Simulation summary

Formula  Symmetry  Theory  Formation energy [eV per atom]
Ba3ScAs3  #14  r²SCAN+rVV10  -1.43
Ti2CuAu  #51  r2SCAN meta-GGA  -0.29